Relaxed structures from a DFT study of these cases:
- a regular Si-Si bond with added NH near the interface of SiO2 on Si(001)
- a regular Si-Si bond near the interface of SiO2 on Si(001)

They can include metastable forms and reference structures, such as a clean host or a free molecule. Learned potentials proposed many of the starting structures, and made any amorphous part.

A periodic cell (H7NO86Si166, charge +2), relaxed in r2SCAN:
260
Lattice="12.1738 0 0 0 12.1738 0 -0.3008 0.1299 29.8115" pbc="T T T"
O 1.094 8.355 0.003
Si 9.337 11.27 0.119
O 3.826 1.417 0.21
O 5.833 6.031 0.227
Si 2.564 8.987 0.414
O 10.367 10.058 0.418
Si 2.272 0.959 0.506
Si 11.822 7.707 0.488
Si 7.093 10.565 0.606
Si 5.313 1.957 0.66
Si 4.345 5.522 0.712
Si 11.845 3.889 0.768
Si 7.304 6.471 0.859
Si 9.505 3.232 1.026
O 9.887 0.222 1.138
Si 2.334 11.011 1.698
Si 10.895 9.401 1.843
Si 6.107 0.085 1.914
Si 12.031 5.898 1.946
Si 3.479 7.347 1.903
Si 7.173 8.57 1.911
Si 1.078 2.419 1.966
Si 4.767 3.697 2.125
Si 8.293 4.856 2.236
Si 9.648 1.332 2.316
Si 0.491 10.398 3.126
Si 4.173 11.567 3.153
Si 2.873 3.097 3.348
Si 1.688 6.643 3.267
Si 5.317 7.984 3.268
Si 9.035 9.048 3.291
Si 10.209 5.539 3.407
Si 7.762 0.644 3.477
Si 11.577 1.759 3.497
Si 6.535 4.19 3.554
Si 3.523 1.189 4.608
Si 1.083 8.552 4.563
Si 4.735 9.791 4.644
Si 10.86 3.665 4.725
Si 2.311 4.903 4.732
Si 5.945 6.155 4.703
Si 8.427 10.904 4.676
Si 12.112 12.065 4.739
Si 9.62 7.33 4.777
Si 7.157 2.394 4.883
Si 1.753 0.567 6.046
Si 11.487 7.963 6.036
Si 2.904 9.142 5.979
Si 6.577 10.333 6.026
Si 5.281 1.784 6.095
Si 9.041 3.047 6.103
Si 0.494 4.286 6.08
Si 4.144 5.509 6.067
Si 7.777 6.711 6.083
Si 10.236 11.527 6.053
Si 9.65 1.2 7.417
Si 1.117 2.423 7.391
Si 4.736 3.655 7.417
Si 8.403 4.879 7.437
Si 12.067 6.125 7.413
Si 3.526 7.34 7.401
Si 7.175 8.532 7.437
Si 10.851 9.738 7.444
Si 2.34 10.934 7.413
Si 5.963 12.145 7.423
Si 7.8 0.613 8.754
Si 11.468 1.832 8.764
Si 2.925 3.047 8.768
Si 6.573 4.25 8.776
Si 10.245 5.5 8.769
Si 1.72 6.708 8.769
Si 5.356 7.909 8.786
Si 9.013 9.125 8.791
Si 0.503 10.372 8.779
Si 4.145 11.537 8.783
Si 3.542 1.217 10.118
Si 7.209 2.436 10.13
Si 10.872 3.67 10.124
Si 2.339 4.875 10.128
Si 5.958 6.068 10.15
Si 9.608 7.285 10.149
Si 1.097 8.528 10.113
Si 4.761 9.733 10.146
Si 8.414 10.976 10.122
Si -0.094 12.204 10.137
Si 1.722 0.637 11.502
Si 5.373 1.823 11.463
Si 9.04 3.082 11.479
Si 0.544 4.252 11.491
Si 4.146 5.466 11.533
Si 7.79 6.658 11.525
Si 11.451 7.907 11.473
Si 2.918 9.112 11.47
Si 6.585 10.374 11.482
Si 10.233 11.608 11.472
Si 9.662 1.279 12.833
Si -0.054 6.085 12.815
Si 7.163 8.526 12.802
Si 10.81 9.748 12.776
Si 2.311 10.941 12.789
Si 5.977 12.202 12.843
Si 1.171 2.461 12.908
Si 4.787 3.615 12.863
Si 8.421 4.844 12.928
Si 3.514 7.318 12.864
Si 8.968 9.181 14.14
Si 0.468 10.309 14.115
Si 4.118 11.532 14.148
Si 7.81 0.728 14.168
Si 11.479 1.883 14.22
Si 10.341 5.493 14.198
Si 5.353 7.954 14.194
Si 3.039 2.987 14.302
Si 6.562 4.204 14.296
Si 1.719 6.67 14.269
Si 9.702 7.382 15.439
Si 8.35 11.05 15.444
Si -0.122 12.142 15.441
Si 5.957 6.136 15.51
Si 3.585 1.081 15.645
Si 10.921 3.697 15.634
Si 2.508 4.872 15.61
Si 1.027 8.521 15.56
Si 4.752 9.764 15.562
Si 7.134 2.369 15.754
Si 7.932 6.564 16.687
Si 10.254 11.428 16.749
Si 1.764 0.094 16.822
Si 2.803 9.332 16.846
Si 6.421 10.917 16.794
Si 8.89 3.522 16.876
Si 0.681 4.317 16.933
Si 11.226 8.445 16.917
Si 5.53 1.038 17.022
O 8.284 5.031 17.127
Si 4.295 5.553 17.057
O 10.715 9.942 17.262
O 2.296 10.803 17.328
O 0.406 5.791 17.57
H 4.78 4.316 17.738
H 10.003 0.131 17.921
O 7.828 7.597 17.937
O 1.271 0.772 18.21
O 1.044 3.356 18.196
O 3.038 8.397 18.175
O 6.886 10.144 18.171
O 9.267 3.046 18.391
O 11.325 7.82 18.413
Si 4.123 7.291 18.693
Si 11.717 6.315 18.837
Si 7.015 8.668 18.835
O 10.391 5.416 18.938
O 5.513 8.084 18.96
Si 1.6 2.102 19.055
Si 4.616 1.351 19.231
O 3.213 2.207 19.229
Si 9.68 4.105 19.563
O 4.322 12.029 19.818
O 5.647 2.137 20.2
O 0.433 6.287 20.159
O 3.696 6.729 20.173
O 7.824 8.825 20.213
O 8.364 4.606 20.317
O 0.812 1.984 20.454
O 10.759 3.393 20.488
O 6.046 5.73 20.738
H 2.127 11.062 20.651
O 8.043 1.502 21.075
H 2.406 8.018 21.094
O 8.724 11.165 21.123
Si 3.472 11.417 21.092
O 10.626 0.869 21.163
Si 11.564 2.199 21.192
Si 7.274 4.945 21.436
Si 4.716 6.368 21.412
Si 6.593 2.057 21.515
Si 8.132 9.717 21.534
Si 0.556 6.939 21.635
Si 9.134 0.454 21.658
O 1.657 8.115 21.691
O 4.213 10.107 21.687
O 11.303 7.57 22.034
O 6.754 3.559 22.098
O 3.41 0.386 22.238
O 5.096 7.717 22.203
O 6.737 9.85 22.326
O 4.055 5.262 22.377
O 9.217 9.036 22.489
O 0.903 5.696 22.612
O 7.851 5.909 22.597
Si 5.253 9.279 22.595
O 5.923 1.109 22.653
O 11.843 2.689 22.705
O 10.039 4.615 23.093
Si 4.404 1.165 23.241
O 3.96 2.713 23.228
Si 10.4 8.218 23.193
O 9.045 0.55 23.275
Si 3.928 4.259 23.643
Si 8.973 5.654 23.733
Si 11.048 3.57 23.805
O 9.721 7.04 24.094
Si 1.139 5.351 24.164
O 11.326 9.147 24.151
O 4.997 9.455 24.193
O 11.364 0.31 24.397
O 2.505 4.528 24.352
Si 9.907 0.991 24.562
O 4.33 0.473 24.713
O 10.132 2.585 24.699
O -0.065 4.401 24.702
O 5.087 4.546 24.745
O 1.772 12.053 24.934
O 8.286 4.98 25.026
O 1.219 6.732 24.987
O 4.846 7.096 25.181
Si 5.477 8.559 25.459
Si 0.281 12.212 25.543
O 7.105 8.581 25.602
Si 11.233 9.43 25.749
Si 3.144 0.145 25.766
O 9.187 0.506 25.906
Si 5.027 5.669 25.91
O 9.639 9.521 26.014
O -0.184 10.797 26.215
Si 1.169 7.431 26.437
O 0.355 1.359 26.525
O 2.316 8.571 26.533
Si 7.9 5.183 26.572
O -0.258 8.196 26.563
Si 8.136 9.374 26.574
O 2.955 1.443 26.732
O 6.417 5.818 26.72
O 7.515 10.854 26.806
O 3.332 11.061 26.763
O 3.799 5.303 26.891
O 4.88 9.049 26.888
O 9.095 6.151 27.142
Si 8.321 12.213 27.16
O 7.704 3.768 27.337
Si 3.383 9.531 27.267
Si 1.585 1.976 27.417
O 1.419 6.25 27.543
O 7.3 1.196 27.636
O 1.765 3.596 27.572
Si 2.494 5.045 27.803
O 8.321 8.588 27.989
Si 7.332 2.617 28.401
Si 9.119 7.23 28.37
O 9.297 11.88 28.411
O 1.283 1.275 28.861
O 3.129 9.423 28.875
O 10.604 7.543 28.973
H -0.267 4.198 29.149
O 5.902 2.677 29.211
H 6.004 10.496 29.174
O 3.035 5.148 29.34
O 8.531 2.723 29.479
H 8.491 5.42 29.475
N 8.221 6.396 29.518

A periodic cell (H7NO86Si166, charge +1, net moment 1 μB), relaxed in r2SCAN:
260
Lattice="12.1738 0 0 0 12.1738 0 -0.3008 0.1299 29.8115" pbc="T T T"
Si 9.37 11.23 0.148
O 3.799 1.371 0.209
O 5.817 6.056 0.211
Si 2.535 8.96 0.391
O 10.366 9.986 0.418
Si 2.24 0.931 0.513
Si 11.837 7.606 0.562
Si 5.279 1.909 0.671
Si 11.888 3.885 0.719
Si 4.331 5.535 0.701
Si 7.104 10.555 0.681
Si 9.531 3.232 0.847
Si 7.245 6.663 0.809
O 9.936 0.184 1.151
Si 2.305 10.983 1.675
Si 6.085 0.082 1.939
Si 3.47 7.354 1.904
Si 10.876 9.333 1.854
Si 1.083 2.418 1.954
Si 8.379 4.95 1.968
Si 12.093 5.836 2.002
Si 4.766 3.702 2.076
Si 7.077 8.614 2.083
Si 9.645 1.377 2.24
Si 0.466 10.378 3.122
Si 4.138 11.562 3.157
Si 2.881 3.111 3.332
Si 1.716 6.638 3.304
Si 9.019 9.066 3.332
Si 7.777 0.687 3.447
Si 6.609 4.287 3.382
Si 10.198 5.547 3.357
Si 5.228 8.026 3.359
Si 11.553 1.79 3.471
Si 3.512 1.205 4.591
Si 1.075 8.553 4.57
Si 10.843 3.689 4.701
Si 2.335 4.899 4.743
Si 5.955 6.16 4.671
Si 4.676 9.835 4.7
Si 8.424 10.949 4.673
Si 12.09 12.082 4.705
Si 7.17 2.49 4.786
Si 9.617 7.322 4.768
Si 1.734 0.585 6.024
Si 5.305 1.833 6.032
Si 11.478 7.96 6.035
Si 2.865 9.163 6.018
Si 6.569 10.366 6.022
Si 9.031 3.072 6.083
Si 0.486 4.303 6.061
Si 4.169 5.507 6.063
Si 7.77 6.721 6.073
Si 10.234 11.55 6.052
Si 9.641 1.225 7.403
Si 1.104 2.44 7.375
Si 4.745 3.661 7.41
Si 8.399 4.894 7.431
Si 12.07 6.131 7.411
Si 3.532 7.345 7.395
Si 7.172 8.552 7.421
Si 10.841 9.749 7.433
Si 2.308 10.967 7.423
Si 5.965 12.194 7.393
Si 7.799 0.633 8.747
Si 11.46 1.85 8.756
Si 2.92 3.06 8.753
Si 6.574 4.262 8.776
Si 10.242 5.513 8.766
Si 1.724 6.715 8.767
Si 5.358 7.929 8.779
Si 9.008 9.137 8.785
Si 0.484 10.386 8.786
Si 4.145 11.569 8.76
Si 12.063 0.048 10.137
Si 3.536 1.235 10.111
Si 7.211 2.45 10.131
Si 10.87 3.684 10.123
Si 2.342 4.884 10.126
Si 5.96 6.086 10.146
Si 9.609 7.299 10.148
Si 1.095 8.539 10.111
Si 4.759 9.759 10.13
Si 8.408 10.99 10.114
Si 1.716 0.649 11.496
Si 5.37 1.835 11.459
Si 9.04 3.093 11.484
Si 0.543 4.263 11.49
Si 4.146 5.481 11.531
Si 7.79 6.671 11.524
Si 11.452 7.916 11.476
Si 2.922 9.129 11.459
Si 6.584 10.388 11.478
Si 10.226 11.616 11.474
Si 9.657 1.286 12.837
Si -0.054 6.092 12.823
Si 7.166 8.541 12.804
Si 10.811 9.759 12.784
Si 2.308 10.953 12.785
Si 5.976 12.215 12.845
Si 1.165 2.469 12.908
Si 4.791 3.627 12.861
Si 8.425 4.858 12.931
Si 3.513 7.336 12.863
Si 8.972 9.187 14.142
Si 0.477 10.316 14.116
Si 4.118 11.541 14.147
Si 7.81 0.74 14.178
Si 11.474 1.881 14.226
Si 10.34 5.498 14.205
Si 5.353 7.968 14.187
Si 3.038 2.994 14.294
Si 6.563 4.218 14.295
Si 1.721 6.683 14.267
Si 5.961 6.154 15.509
Si 9.712 7.391 15.453
Si 8.353 11.058 15.453
Si -0.115 12.143 15.451
Si 3.582 1.091 15.643
Si 10.908 3.69 15.643
Si 2.507 4.874 15.604
Si 1.036 8.533 15.573
Si 4.752 9.775 15.567
Si 7.138 2.388 15.763
Si 7.933 6.584 16.677
Si 1.771 0.099 16.834
Si 6.419 10.932 16.791
Si 10.26 11.425 16.754
Si 8.881 3.545 16.909
Si 0.678 4.303 16.915
Si 11.242 8.45 16.923
Si 2.812 9.339 16.854
Si 5.53 1.056 17.015
Si 4.296 5.558 17.042
O 8.284 5.058 17.15
O 10.714 9.942 17.284
O 2.304 10.81 17.348
O 0.377 5.785 17.52
H 4.788 4.327 17.73
H 10.01 0.134 17.923
O 7.834 7.629 17.923
O 1.288 0.783 18.226
O 1.037 3.368 18.207
O 3.05 8.401 18.189
O 6.864 10.164 18.182
O 9.234 3.091 18.441
O 11.369 7.827 18.426
Si 4.134 7.284 18.687
Si 11.745 6.311 18.818
Si 7.013 8.683 18.827
O 10.405 5.44 18.973
O 5.523 8.074 18.971
Si 1.604 2.119 19.065
Si 4.624 1.384 19.222
O 3.217 2.236 19.245
Si 9.69 4.137 19.606
O 4.331 12.06 19.81
O 0.528 6.227 20.098
O 5.658 2.158 20.203
O 3.727 6.696 20.168
O 7.823 8.842 20.207
O 8.426 4.659 20.434
O 0.82 1.993 20.473
O 10.777 3.401 20.507
H 2.172 11.03 20.659
O 6.095 5.736 20.798
O 8.061 1.517 21.075
H 2.406 7.987 21.081
O 8.712 11.178 21.146
Si 3.514 11.417 21.082
O 10.633 0.868 21.18
Si 11.569 2.201 21.21
Si 4.734 6.356 21.419
Si 6.606 2.058 21.514
Si 7.301 4.95 21.531
Si 8.168 9.705 21.533
Si 0.593 6.843 21.591
O 4.308 10.123 21.644
Si 9.137 0.464 21.674
O 1.679 8.03 21.71
O 11.302 7.431 21.927
O 6.766 3.544 22.134
O 5.088 7.713 22.205
O 3.434 0.36 22.253
O 4.073 5.251 22.389
O 9.322 9.027 22.41
O 6.805 9.779 22.392
O 5.946 1.084 22.638
O 0.91 5.605 22.585
Si 5.286 9.268 22.591
O 11.819 2.677 22.734
O 7.816 5.874 22.758
Si 10.492 8.178 23.095
Si 4.434 1.148 23.242
O 3.995 2.696 23.22
O 10.016 4.606 23.184
O 9.036 0.565 23.293
Si 3.951 4.239 23.649
Si 9.001 5.681 23.846
Si 11.04 3.547 23.853
O 11.55 9.06 23.966
Si 1.153 5.304 24.148
O 9.784 7.079 24.079
O 4.965 9.445 24.177
O 2.519 4.486 24.347
O 11.351 0.307 24.4
Si 9.889 0.972 24.598
O 4.378 0.474 24.724
O -0.048 4.372 24.725
O 10.129 2.564 24.757
O 5.1 4.521 24.762
O 1.231 6.706 24.934
O 1.816 12.126 24.866
O 8.434 5.116 25.243
O 4.924 7.066 25.185
Si 5.505 8.554 25.423
O 7.138 8.582 25.434
Si 11.329 9.449 25.535
O 9.722 9.761 25.495
Si 0.327 12.229 25.491
Si 3.169 0.145 25.752
O 9.148 0.482 25.932
Si 5.04 5.642 25.933
O -0.058 10.761 26.096
Si 8.363 9.287 26.234
Si 1.147 7.419 26.38
O 11.89 8.206 26.448
O 0.382 1.347 26.506
O 2.321 8.532 26.49
Si 7.837 4.977 26.731
O 3.313 11.024 26.709
O 2.977 1.416 26.753
O 6.4 5.723 26.807
O 3.764 5.325 26.865
O 4.899 9.038 26.855
O 7.694 10.631 26.86
O 7.473 3.45 27.121
Si 3.382 9.497 27.232
Si 8.366 12.068 27.196
O 8.996 8.228 27.252
Si 1.601 1.962 27.422
O 1.366 6.235 27.491
O 1.78 3.585 27.562
O 7.246 0.934 27.723
Si 2.466 5.057 27.786
O 8.928 5.608 27.768
Si 7.269 2.427 28.35
Si 9.147 7.105 28.382
O 9.374 11.823 28.437
O 3.101 9.382 28.836
O 1.264 1.267 28.857
H -0.151 4.265 29.134
O 10.584 7.237 29.13
H 7.408 8.352 29.051
O 5.88 2.555 29.201
H 6.046 10.425 29.234
O 8.537 2.691 29.322
O 3.006 5.205 29.316
N 7.83 7.484 29.36
O 0.761 8.437 29.805

A periodic cell (H7NO86Si166, charge +1, net moment 1 μB), relaxed in r2SCAN:
260
Lattice="12.1738 0 0 0 12.1738 0 -0.3008 0.1299 29.8115" pbc="T T T"
Si 9.335 11.274 0.125
O 3.83 1.418 0.199
O 5.842 6.038 0.219
Si 2.57 8.99 0.421
O 10.371 10.067 0.415
Si 2.277 0.957 0.512
Si 11.83 7.713 0.491
Si 7.095 10.565 0.613
Si 5.314 1.957 0.665
Si 4.356 5.525 0.718
Si 11.852 3.889 0.769
Si 7.311 6.473 0.861
Si 9.513 3.234 1.026
O 9.885 0.23 1.137
Si 2.34 11.013 1.69
Si 10.903 9.405 1.839
Si 6.109 0.089 1.914
Si 12.036 5.901 1.934
Si 3.484 7.349 1.897
Si 7.179 8.57 1.912
Si 1.086 2.417 1.963
Si 4.774 3.7 2.12
Si 8.297 4.858 2.236
Si 9.653 1.339 2.319
Si 0.496 10.403 3.127
Si 4.176 11.57 3.155
Si 2.877 3.101 3.347
Si 1.692 6.644 3.265
Si 5.321 7.986 3.269
Si 9.041 9.053 3.291
Si 10.216 5.543 3.403
Si 7.766 0.649 3.478
Si 11.585 1.761 3.496
Si 6.539 4.192 3.555
Si 3.525 1.193 4.603
Si 1.086 8.553 4.554
Si 4.738 9.792 4.64
Si 10.867 3.669 4.717
Si 2.319 4.908 4.726
Si 5.953 6.158 4.698
Si 8.43 10.907 4.671
Si 12.117 12.068 4.737
Si 9.627 7.333 4.772
Si 7.158 2.398 4.883
Si 1.758 0.571 6.044
Si 11.493 7.965 6.033
Si 2.906 9.143 5.976
Si 6.581 10.335 6.025
Si 5.284 1.785 6.093
Si 9.047 3.051 6.099
Si 0.5 4.289 6.075
Si 4.15 5.514 6.064
Si 7.783 6.715 6.08
Si 10.24 11.529 6.051
Si 9.655 1.203 7.411
Si 1.122 2.428 7.387
Si 4.741 3.659 7.41
Si 8.409 4.883 7.433
Si 12.074 6.127 7.408
Si 3.53 7.343 7.397
Si 7.181 8.534 7.433
Si 10.854 9.74 7.441
Si 2.342 10.936 7.408
Si 5.965 12.146 7.42
Si 7.806 0.615 8.75
Si 11.474 1.834 8.76
Si 2.929 3.053 8.764
Si 6.577 4.254 8.772
Si 10.25 5.504 8.765
Si 1.724 6.712 8.767
Si 5.361 7.914 8.783
Si 9.018 9.126 8.79
Si 0.508 10.373 8.776
Si 4.15 11.536 8.78
Si 3.546 1.22 10.111
Si 7.214 2.439 10.125
Si 10.878 3.673 10.119
Si 2.345 4.88 10.126
Si 5.963 6.072 10.147
Si 9.614 7.287 10.15
Si 1.101 8.531 10.113
Si 4.764 9.734 10.144
Si 8.418 10.977 10.119
Si -0.09 12.207 10.134
Si 1.729 0.639 11.498
Si 5.377 1.824 11.458
Si 9.044 3.085 11.476
Si 0.547 4.256 11.488
Si 4.149 5.472 11.532
Si 7.794 6.66 11.522
Si 11.457 7.909 11.473
Si 2.925 9.113 11.467
Si 6.591 10.374 11.479
Si 10.24 11.607 11.47
Si 9.666 1.281 12.829
Si -0.05 6.087 12.818
Si 7.17 8.528 12.803
Si 10.815 9.749 12.781
Si 2.316 10.943 12.787
Si 5.981 12.203 12.839
Si 1.175 2.463 12.904
Si 4.793 3.618 12.858
Si 8.426 4.847 12.928
Si 3.517 7.322 12.868
Si 8.974 9.179 14.138
Si 0.478 10.309 14.11
Si 4.126 11.533 14.145
Si 7.816 0.729 14.164
Si 11.484 1.883 14.217
Si 10.342 5.497 14.195
Si 5.358 7.956 14.189
Si 3.042 2.99 14.297
Si 6.563 4.208 14.291
Si 1.722 6.675 14.266
Si 9.705 7.382 15.448
Si 8.357 11.052 15.443
Si -0.114 12.142 15.438
Si 5.963 6.141 15.511
Si 3.589 1.084 15.639
Si 10.924 3.699 15.631
Si 2.509 4.874 15.607
Si 1.035 8.526 15.567
Si 4.758 9.765 15.563
Si 7.14 2.371 15.749
Si 7.934 6.563 16.68
Si 10.263 11.427 16.742
Si 1.771 0.094 16.817
Si 2.812 9.336 16.84
Si 6.429 10.915 16.786
Si 8.893 3.525 16.872
Si 0.685 4.316 16.925
Si 11.235 8.447 16.909
Si 5.536 1.036 17.013
Si 4.296 5.557 17.049
O 8.287 5.031 17.135
O 10.717 9.942 17.266
O 2.305 10.806 17.332
O 0.411 5.787 17.572
H 4.782 4.327 17.741
H 10.012 0.133 17.913
O 7.83 7.593 17.938
O 1.278 0.77 18.209
O 1.049 3.355 18.194
O 3.045 8.405 18.178
O 6.89 10.144 18.17
O 9.272 3.048 18.39
O 11.337 7.824 18.411
Si 4.127 7.294 18.685
Si 11.722 6.319 18.832
Si 7.019 8.667 18.829
O 10.394 5.424 18.945
Si 1.607 2.102 19.048
O 5.518 8.084 18.968
Si 4.625 1.353 19.22
O 3.219 2.206 19.232
Si 9.684 4.109 19.558
O 4.334 12.032 19.819
O 5.653 2.138 20.196
O 0.436 6.288 20.158
O 3.7 6.73 20.17
O 7.828 8.827 20.21
O 8.37 4.606 20.322
O 0.817 1.986 20.451
O 10.761 3.396 20.488
H 2.135 11.066 20.645
O 6.053 5.732 20.74
O 8.049 1.503 21.078
H 2.407 8.021 21.084
O 8.731 11.167 21.125
Si 3.48 11.421 21.087
O 10.632 0.871 21.165
Si 11.569 2.203 21.187
Si 7.279 4.945 21.437
Si 4.72 6.371 21.405
Si 6.597 2.058 21.511
Si 8.136 9.718 21.529
Si 0.56 6.94 21.631
Si 9.14 0.456 21.659
O 1.664 8.115 21.688
O 4.216 10.11 21.687
O 11.309 7.575 22.035
O 6.757 3.558 22.098
O 3.413 0.388 22.237
O 5.1 7.719 22.2
O 6.741 9.852 22.323
O 4.06 5.265 22.373
O 9.22 9.036 22.488
O 5.926 1.109 22.65
O 0.906 5.7 22.611
O 7.853 5.906 22.603
Si 5.257 9.281 22.592
O 11.85 2.693 22.701
O 10.043 4.617 23.096
Si 4.408 1.167 23.239
O 3.967 2.715 23.227
Si 10.403 8.22 23.192
O 9.053 0.55 23.277
Si 3.935 4.262 23.64
Si 8.977 5.654 23.738
Si 11.055 3.572 23.803
O 9.726 7.042 24.093
O 11.328 9.151 24.15
Si 1.146 5.354 24.163
O 5.002 9.457 24.191
O 2.511 4.53 24.346
O 11.372 0.312 24.396
Si 9.915 0.992 24.563
O 4.335 0.474 24.71
O 10.14 2.586 24.696
O -0.059 4.403 24.7
O 5.094 4.55 24.741
O 1.779 12.052 24.933
O 8.295 4.982 25.033
O 1.227 6.734 24.986
O 4.853 7.099 25.176
Si 5.483 8.562 25.457
Si 0.289 12.214 25.544
O 7.111 8.587 25.597
Si 11.238 9.432 25.75
Si 3.151 0.145 25.766
O 9.197 0.507 25.907
Si 5.034 5.672 25.909
O 9.644 9.523 26.014
O -0.178 10.798 26.214
Si 1.178 7.432 26.439
O 0.364 1.361 26.524
O 2.324 8.571 26.532
Si 7.907 5.19 26.581
O -0.25 8.197 26.558
Si 8.14 9.379 26.575
O 2.962 1.442 26.73
O 6.423 5.825 26.717
O 7.52 10.861 26.798
O 3.34 11.059 26.759
O 3.803 5.305 26.884
O 4.887 9.05 26.885
O 9.101 6.162 27.141
Si 8.324 12.219 27.161
O 7.707 3.775 27.342
Si 3.39 9.531 27.273
Si 1.594 1.975 27.424
O 1.427 6.248 27.54
O 7.305 1.205 27.625
O 1.776 3.596 27.57
Si 2.503 5.045 27.807
O 8.321 8.593 27.987
Si 7.336 2.621 28.407
Si 9.128 7.239 28.375
O 9.295 11.883 28.413
O 1.289 1.27 28.86
O 3.137 9.424 28.876
O 10.613 7.555 28.968
H -0.266 4.195 29.148
O 5.906 2.676 29.211
H 6.013 10.499 29.176
O 3.049 5.15 29.337
O 8.539 2.718 29.478
H 8.548 5.441 29.52
N 8.233 6.405 29.523
O 0.801 8.489 29.805
